DFT results

ordered Mo0.5W0.5V2 in F-43m
functional: OFR2
mean density of states in a window of roughly ±0.2 eV centred on EF: 0.554 states/eV per atom

Hf3Si2 in P4/mbm, -0.5% (001) biaxial strain
functional: WC
mean density of states in a window of roughly ±0.2 eV centred on EF: 0.708 states/eV per atom